Simulation summary

Within optPBE-vdW, MgPtPd2 (P4/mmm) (+2% biaxial strain in the (001) plane, other dimensions held) is found to have a mean density of states in a window of roughly ±0.2 eV centred on EF of 1.021 states/eV per atom, an average Fermi velocity of 3.498 10⁵ m/s, an energy relative to the unstrained structure of 10.62 meV atom⁻¹ and a mean in-plane stress σ∥ (positive = tensile) of 5.232 GPa.
Within mBEEF, Mo3Ir (Pm-3n) (-1% uniaxial strain along [111]) is found to have a mean density of states in a window of roughly ±0.2 eV centred on EF of 1.019 states/eV per atom, an energy relative to the unstrained structure of 1.433 meV atom⁻¹ and an axial stress under uniaxial loading (tensile positive) of -2.744 GPa.
Within HSE06, cubic Ag1 In1 Mg1 Pt1 (F4̄3m) is found to have a mean density of states in a window of roughly ±0.2 eV centred on EF of 0.250 states/eV per atom, an average Fermi velocity of 13.69 10⁵ m/s, a polycrystalline shear modulus in the Voigt-Reuss-Hill approximation of 33.66 GPa, an isotropic Young's modulus in the Voigt–Reuss–Hill (VRH) scheme of 91.68 GPa, an elastic stiffness coefficient c11 of 127.0 GPa and an elastic stiffness coefficient c12 of 102.3 GPa.
Within HSE03, CrB-type NiB is found to have a mean density of states in a window of roughly ±0.2 eV centred on EF of 0.206 states/eV per atom and an average Fermi velocity of 6.218 10⁵ m/s.
CsCu4P3 (R-3m) was studied in LDA, where its mean density of states in a window of roughly ±0.2 eV centred on EF equals 0.463 states/eV per atom.
Within LDA, orthorhombic Si6 V2 W1 (C222) is found to have a mean density of states in a window of roughly ±0.2 eV centred on EF of 0.457 states/eV per atom.
Within GAM, CaCu3 (R-3m) (remark: doubtful: it relaxed to a cell whose proportions differ from the given one's by over 8%) is found to have a mean density of states in a window of roughly ±0.2 eV centred on EF of 0.396 states/eV per atom and an average Fermi velocity of 8.019 10⁵ m/s.
Within r2SCAN, Pt2Sn (I4/mmm) is found to have a mean density of states in a window of roughly ±0.2 eV centred on EF of 0.335 states/eV per atom, an average Fermi velocity of 10.91 10⁵ m/s, a polarization-averaged intraband plasma energy of 7.620 eV, a Drude plasma frequency for light polarized in the basal plane of 7.052 eV, a Drude plasma energy ħω_p along the c axis of 8.643 eV and a direction-averaged ρλ of 9.680 10⁻¹⁶ Ω m².
Within r2SCAN, orthorhombic C3 Mo4 (Cmmm) is found to have a mean density of states in a window of roughly ±0.2 eV centred on EF of 0.405 states/eV per atom.
hexagonal Cu1 Ge2 La2 Pt1 (P6̄m2) was studied in SOGGA, where its mean density of states in a window of roughly ±0.2 eV centred on EF equals 0.689 states/eV per atom.
Within r2SCAN, orthorhombic ordered SrNiSi₂.₅Ge₀.₅ (Amm2) (P = 6 GPa) is found to have a mean density of states in a window of roughly ±0.2 eV centred on EF of 0.276 states/eV per atom.
orthorhombic Nb1 Zn2 (Immm) (lattice fixed to that of NbPd₂) was studied in HSE03, where its mean density of states in a window of roughly ±0.2 eV centred on EF equals 0.926 states/eV per atom and its average Fermi velocity equals 3.141 10⁵ m/s.